DFT results

Within Hartree-Fock, TeO2 (P42/mbc) is found to have a median photon energy hν for optical transitions of 15.89 eV.

NaLiSnTeO6 (#146) was studied in r²SCAN, where its median photon energy hν for optical transitions equals 10.02 eV.

Within HLE17, BaZrGeO5 (#15) is found to have a median photon energy hν for optical transitions of 9.506 eV.

CsKCa2Sb2 (P4mm) was studied in r²SCAN, where its median photon energy hν for optical transitions equals 3.779 eV.

MgGa2GeO6 (R3) was studied in HSE06+BSE, where its median photon energy hν for optical transitions equals 9.767 eV.

Ca3CdS4 (Pmmm) was studied in PBEsol, where its median photon energy hν for optical transitions equals 5.611 eV.

N (P63/mmc) (at 1 GPa) was studied in r2SCAN+D3(BJ), where its median photon energy hν for optical transitions equals 11.81 eV.

Within TPSS, HfPtS3Te (#156) is found to have a median photon energy hν for optical transitions of 2.813 eV.

NaGaTe2 (#115) (biaxially strained by +1% in the (001) plane) was studied in HSE06+BSE, where its median photon energy hν for optical transitions equals 3.994 eV.

Within rev-vdW-DF2, Zr2PtS6 (#162) (biaxially strained by +2% in the (0001) plane) is found to have a median photon energy hν for optical transitions of 3.011 eV, a strain energy per atom of 6.160 meV per atom and an average in-plane stress (tensile positive) of 2.312 GPa.

LuBiC3N6 (#146) was studied in r²SCAN, where its median photon energy hν for optical transitions equals 5.742 eV.

SbSeBr (#156) was studied in r2SCAN+D3(BJ), where its median photon energy hν for optical transitions equals 3.807 eV.

Cs2AlGaC4O12 (#2) was studied in mBJ, where its median photon energy hν for optical transitions equals 15.41 eV.

Ag6Si2O7 (#13) was studied in HSE06 (remark: doubtful: the cell may not be fully relaxed), where its median photon energy hν for optical transitions equals 7.256 eV.

Pb2SnHf3O9 (#65) (in the Pb2SnTi3O9 lattice) was studied in r²SCAN, where its median photon energy hν for optical transitions equals 6.953 eV.

Within rev-vdW-DF2, PbSnO3 (R-3) is found to have a median photon energy hν for optical transitions of 5.785 eV and a structural energy difference relative to the Fd-3m form of -124.7 meV per atom.